Simulation summary

With PBEsol, we obtain for HgZnSe2 (P3m1, no. 156) a bulk modulus B of 56 GPa.

With HSE12, we obtain for Mn2FeIn (F-43m, no. 216) (remark: not the ground state; doubtful) a bulk modulus B of 77 GPa.

With PET-MAD-S 1.6+D3(BJ) (machine-learned potential), we obtain for K3RbBr4 (Cmmm) a bulk modulus B of 15 GPa.

With PBEsol, we obtain for Y3Au2In (P4/mmm, no. 123) a bulk modulus B of 81 GPa.

With PBEsol, we obtain for CdPbSn2S3Se (Pm, no. 6) a bulk modulus B of 40 GPa.

Calculations on BaSbAsO6 (P312, no. 149) with PBEsol yield a bulk modulus B of 103 GPa.

With PET-MAD-S 1.6+D3(BJ) (machine-learned potential), we obtain for Cu2In2S3Te (C2, no. 5) a bulk modulus B of 66 GPa.

Calculations on BeCuSn2As4 (I-42m, no. 121) with PBEsol yield a bulk modulus B of 68 GPa.

Calculations on Sn8CSi (I-4, no. 82) with PET-OMAD-S (machine-learned potential) yield a bulk modulus B of 53 GPa.

Calculations on Mo6SiAs (Pm-3) with PET-MAD-S 1.6 (machine-learned potential) yield a bulk modulus B of 218 GPa.

Calculations on CsCl-type CsBr with PBEsol yield a bulk modulus B of 16 GPa. Experiment gives it a bulk modulus of 15.7 GPa (B2 (CsCl-type)).

Calculations on Sr3Ag2PdZn3Ga3 (Cm, no. 8) with PBEsol (remark: doubtful: it relaxed to a cell whose proportions differ from the given one's by over 8%) yield a bulk modulus B of 50 GPa.

With PBEsol, we obtain for Pb2Ge3 (C2/m, no. 12) a bulk modulus B of 45 GPa.

With PET-OMat-S (machine-learned potential), we obtain for MnSiO3 (R-3, no. 148) a bulk modulus B of 180 GPa. In experiments on MnSiO3 (clinopyroxene P21/c), the bulk modulus is 102 GPa.

Calculations on cubic perovskite CsMgCl3 (Pm-3m, no. 221) with LDA yield a bulk modulus B of 42 GPa.

With EAM (force field), we obtain for Ti8Pd (I4/mmm, no. 139) (remark: doubtful: it relaxed to a cell whose proportions differ from the given one's by over 8%) a bulk modulus B of 122 GPa.

Calculations on KSnSb (R3m) with PET-OMat-S+D3(BJ) (machine-learned potential) yield a bulk modulus B of 23 GPa.

With MACE-MPA-0 (machine-learned potential), we obtain for AuAlO2 (Pna21) a bulk modulus B of 103 GPa.

Calculations on V4Pt (C2/m, no. 12) with MACE-MPA-0 (machine-learned potential) yield a bulk modulus B of 211 GPa.

With HSE06, we obtain for VPd2Cu (P4/mmm) a bulk modulus B of 177 GPa.

Calculations on Pt5Al3 (Cmmm, no. 65) with EAM (force field) (remark: doubtful: it relaxed to a cell whose proportions differ from the given one's by over 8%) yield a bulk modulus B of 216 GPa.

Calculations on La2Co2AlSi (P4mm, no. 99) with MACE-MPA-0 (machine-learned potential) yield a bulk modulus B of 40 GPa.

With PBEsol, we obtain for LaPd4Zn2 (I4/mmm, no. 139) a bulk modulus B of 132 GPa.

Calculations on TaCu2Al (P4/mmm, no. 123) with PBEsol yield a bulk modulus B of 168 GPa.